{"formula": "Ni6InSb", "sg": "P-6m2", "case": "neutral In-on-Ni antisite (site 2 of 2), 24-atom cell", "xc": "HSE", "density of states within about 0.4 eV of the Fermi level [states/eV per atom]": 0.408}
{"formula": "Ti₂Si₂MoC₅", "sg": "#160", "xc": "r2SCAN+SOC", "density of states within about 0.4 eV of the Fermi level [states/eV per atom]": 0.322}
{"formula": "YSc₂Pt₉", "sg": "#123", "xc": "HSE", "density of states within about 0.4 eV of the Fermi level [states/eV per atom]": 0.535}
{"formula": "BaAuGa", "sg": "P213", "xc": "HSEsol", "density of states within about 0.4 eV of the Fermi level [states/eV per atom]": 0.304}
{"formula": "PdAu₃Ag₅Sn₃", "sg": "#156", "case": "neutral Pd vacancy, 48 atoms per supercell", "xc": "r²SCAN", "density of states within about 0.4 eV of the Fermi level [states/eV per atom]": 0.327}
{"formula": "CeIrIn₅", "sg": "#123", "case": "Ga at the In position (12-fold site), 1/20 substitution", "xc": "PBEsol+SOC", "density of states within about 0.4 eV of the Fermi level [states/eV per atom]": 1.086, "largest spin moment on one atom [μB]": 0.502, "largest orbital moment on one atom, in size [μB]": 0.351}
{"formula": "Nb₃Ru₅B₂", "sg": "#127", "case": "neutral B vacancy, 40 atoms per supercell", "xc": "HISS", "density of states within about 0.4 eV of the Fermi level [states/eV per atom]": 0.200}
{"formula": "MnAl12", "sg": "Im-3", "case": "Pb substituting for Al, 1 in 24", "xc": "HSE", "density of states within about 0.4 eV of the Fermi level [states/eV per atom]": 0.244}